Compound  System  Method  Remark  Fragmentation energy at 0 K [eV]
gas-phase dissociation C2F5CH=CH2⁺ → C2F5⁺ + C2H3  parent molecule: 3,3,4,4,4-pentafluoro-1-butene  ωB97M-V//ωB97X-D3(BJ)  not checked against measurements  2.89
the gas-phase dissociation nBuNH2⁺ → CH3CH2CH2CH2NH + H⁺  parent molecule: butylamine  ωB97M-V//ωB97X-D3(BJ)  not checked against measurements  9.08
dissociation of CuCl(NH3)⁻ into Cu(NH3)⁻ and Cl in the gas phase  -  ωB97M-V//ωB97X-D3(BJ)  not checked against measurements  4.97
gas-phase dissociation SiCl2(OEt)⁺ → SiCl2 + OEt⁺ (rearranged)  -  ωB97M-V//ωB97X-D3(BJ)  not checked against measurements  2.08
gas-phase dissociation TMCTS⁺ → C3H13O4Si4 (SMILES C[SiH]1O[SiH]O[SiH](C)O[SiH](C)O1) + CH3⁺  parent molecule: 2,4,6,8-tetramethylcyclotetrasiloxane  ωB97M-V//ωB97X-D3(BJ)  not checked against measurements  4.50
gas-phase dissociation GaH3⁺ (in loosely held pieces) → GaH2⁺ + H  -  ωB97M-V//ωB97X-D3(BJ)  not checked against measurements  0.12
MoBr(CO)4⁺ → CO⁺ + MoBr(CO)3 (gas phase)  -  ωB97M-V//ωB97X-D3(BJ)  not checked against measurements; a ground state's spin is unsure  7.29
gas-phase dissociation ZnMe(dmae)⁺ (rearranged) → ZnMe⁺ + dmae  dmae: 2-dimethylaminoethoxo  ωB97M-V//ωB97X-D3(BJ)  not checked against measurements  3.78
gas-phase dissociation Ru(PhEt)(dmbd)⁺ → Ru(PhEt)⁺ + dmbd  PhEt: ethylbenzene, dmbd: 2,3-dimethylbutadiene  ωB97M-V//ωB97X-D3(BJ)  not checked against measurements  3.50
gas-phase dissociation SnMe3F⁻ → SnMe2F + CH3⁻  -  ωB97M-V//ωB97X-D3(BJ)  not checked against measurements; the ion is at best metastable; a dipole-bound anion wouldn't show in this basis  2.71
the gas-phase dissociation BCl2(NH2)⁺ → BCl2 + NH2⁺  -  ωB97M-V//ωB97X-D3(BJ)  not checked against measurements  6.39
dissociation of HfCl3(NSi2H6)⁻ into HfCl2(NSi2H6) and Cl⁻ in the gas phase  -  ωB97M-V//ωB97X-D3(BJ)  not checked against measurements  2.72
dissociation of VO2Br⁻ into VOBr and O⁻ in the gas phase  -  ωB97M-V//ωB97X-D3(BJ)  not checked against measurements; unsure, as CCSD(T) disagrees  6.68
gas-phase dissociation GeCl2(OiPr)⁺ → GeCl2⁺ + OiPr  -  ωB97M-V//ωB97X-D3(BJ)  not checked against measurements; the ion is at best metastable  4.00
dissociation of SiF3(OCH2CF3)⁻ into SiF2(OCH2CF3) and F⁻ in the gas phase  -  ωB97M-V//ωB97X-D3(BJ)  not checked against measurements; the ion is at best metastable  3.44
the gas-phase dissociation LaCl2(NEtMe)⁺ → LaCl(NEtMe)⁺ + Cl  -  ωB97M-V//ωB97X-D3(BJ)  not checked against measurements  2.99
gas-phase fragmentation of precursor ion MnCl(CO)4⁺ to product ion MnCl(CO)3⁺ and neutral CO  -  ωB97M-V//ωB97X-D3(BJ)  not checked against measurements; far from the other functionals  0.38
gas-phase dissociation BMe(NMe2)⁺ → B(NMe2)⁺ + CH3  -  ωB97M-V//ωB97X-D3(BJ)  not checked against measurements  5.72
neutral loss of PbI2 from rearranged gaseous PbI3⁺ yielding I⁺  -  ωB97M-V//ωB97X-D3(BJ)  not checked against measurements  3.08
gas-phase dissociation dmamp⁻ → (CH3)2NCH2C(CH3)2⁻ + O  parent molecule: 1-dimethylamino-2-methyl-2-propoxyl radical  ωB97M-V//ωB97X-D3(BJ)  not checked against measurements  5.79
gas-phase cleavage of the parent ion Al(O)H⁺ into the fragment ion AlH⁺ and atomic O  -  ωB97M-V//ωB97X-D3(BJ)  not checked against measurements  3.64
dissociation of CClBr3⁻ into CClBr2⁻ and Br in the gas phase  -  ωB97M-V//ωB97X-D3(BJ)  not checked against measurements  1.46
W(C6H6)(CO)3⁺ → CO⁺ + W(C6H6)(CO)2 (gas phase)  -  ωB97M-V//ωB97X-D3(BJ)  not checked against measurements  9.66
neutral loss of BClI from rearranged gaseous BClI2⁺ yielding I⁺  -  ωB97M-V//ωB97X-D3(BJ)  not checked against measurements  4.32